First-principles data

Crystal & Space group & System & Method & Remark & Result \\
\hline
a (100) superlattice of anatase TiO2 and ZrO2 & - & 3 and 1 cation planes in turn, stress-free, space group P21/m & r²SCAN+rVV10 & not checked against measurements & ECoN(Zr) 5.9; maximum atomic displacement of Zr relative to its ideal position 0.13 Å; maximum atomic displacement of O relative to its ideal position 0.31 Å \\
N-decorated Σ9 (114)[1$\bar{1}$0] symmetric tilt grain boundary in fcc Cu & - & interstitial site, solute coverage 0.92 atoms/nm² & LAK + Landauer transport & the same calculation in r2SCAN missed its lab check on pure metals' clean boundaries; a lower structure may exist; may not be converged & solute-induced increase in specific grain boundary resistance 0.137 fΩ m²; area-normalized resistance 0.259 fΩ m²; 1 − T̄ (T̄ = mean electron transmission probability) 22.7 %; Landauer conductance per unit cross-sectional area 0.8735 ×10¹⁵ S/m² \\
(0001) face of hexagonal-phase La$_2$O$_3$ after hydroxylation, with OH at an areal density of 10.0 nm⁻² & - & surface O atom (bonded to H and 3 La; donating an H bond to O; 0.8 Å below the adsorbate-free surface's top heavy atom) beside reacted HCOOH (split into CHO2 (on La) and H (on O)), coverage = 0.83/nm2 & r²SCAN ΔSCF on r²SCAN+rVV10 geometries & its lab check passed, but had no case like this; one of several forms of this termination; the surface is metastable, as it has a lower form; other products may be lower; a little less sure, as it converged slowly & binding energy E$_b$ of the oxygen 1s level with respect to the vacuum level of the surface without adsorbates (calibrated to one measured line) 533.83 eV \\
tungstenite (tungsten disulfide) & P6$_3$/mmc, hexagonal & Mo–H defect pair (Mo$_\text{W}$–H$_\text{i}$), 2H polytype, at the measured lattice, charge -1, atom: S with 1 H at 1.45 Å, 2 W at 2.42 to 2.43 Å and 1 Mo at 2.73 Å, 1.4 Å from the defect & HSE06 ΔSCF on r²SCAN geometries & such values missed their lab check, which had only other elements & ΔE$_B$(S 2p) relative to the perfect crystal -0.15 eV \\
monoclinic ZrO2 & P21/c & Si on Zr's site next to a vacancy of O, charge +1, spin 1/2, on the O site with 3 Zr at a mean 2.09 Å, about C1 symmetry, nucleus: O with 4 Zr at 2.12 to 2.34 Å, 2.12 Å from the atom with the most spin & PBEsol on HSE06 geometries & this charge is never the stable one & ¹⁷O A$_{iso}$ -8.23 MHz; axial component of the ¹⁷O hyperfine tensor, (A∥ − A$_{iso}$)/2 -1.67 MHz; nuclear quadrupole coupling constant of ¹⁷O -0.68 MHz; atomic spin population (Voronoi partitioning) 0.013 electrons \\
AbbA BaaB AccA CaaC-stacked 4-layer GaS & - & stacking sequence read from the bottom up, capital letters denote anions & LDA & not checked against measurements & atom-averaged electrostatic potential of layer 2 minus that of layer 1 (counting from the bottom) 6.0 mV; atom-averaged electrostatic potential of layer 3 minus that of layer 2 (counting from the bottom) -23.8 mV; atom-averaged electrostatic potential of layer 4 minus that of layer 3 (counting from the bottom) -5.3 mV \\
vanadium diphosphide (VP$_2$) & C2/m, monoclinic & relaxed using the r2SCAN functional, b the shortest axis and a the longest & HSE06 + Boltzmann transport with a constant mean free path & the same calculation in r2SCAN missed its lab check; its Fermi surface is small, so slight doping could change this greatly; a component's sign depends on the scattering that is assumed & direction-averaged initial slope dρ_H/dB of the ordinary Hall resistivity at 295 K (negative if electron-like) 14.6 ×10⁻¹⁰ m³/C \\
germanium at the coincidence-lattice interface of molybdenum (110) with the (0001) face of β-phase Si$_3$N$_4$ & - & solute on an Mo site 1.2 Å from the interface, one per 1.05 nm², 15:2 cell match, 19.5° rotation, Si$_3$N$_4$ strain 3.6% and 1.5% & r²SCAN & not checked against measurements; an idealized interface, with no sites tried inside the Si3N4 & dopant or impurity segregation energy, bulk Mo substitutional site as zero (negative if trapped) -0.65 eV \\